At the DFT-PBE level, YCu3BeS4 (Pc) shows an energy of formation of -0.84 eV/atom. According to DFT-r2SCAN, CsW8O24 (P-4m2) has a net moment of 0.03 μB/atom. At the DFT-r2SCAN level, Li2Mg2BN3 (P-4m2) shows an energy of formation of -0.96 eV/atom. According to DFT-r2SCAN, CuCo2S3 (Imm2) has a largest atomic moment of 2.05 μB, a magnetisation of 0.00 T, a size of the spin polarisation at Fermi level of 0.0 % and a lead of parallel spins over the best other order of -86 meV per magnetic atom. According to DFT-r2SCAN, Gd6TeO12 (R-3) has a net moment of 0.00 μB/atom. According to DFT-r2SCAN, Fe5Se6 (C222) has a largest atomic moment of 3.33 μB, a magnetisation of 0.18 T and a lead of parallel spins over the best other order of -420 meV per magnetic atom. According to DFT-r2SCAN, SrAuSi (P63/mmc) has a volume of 24.5 Å³/atom. At the HSE06+D3 level, CuSbTeSe (P3m1) shows a net moment of 0.00 μB/atom.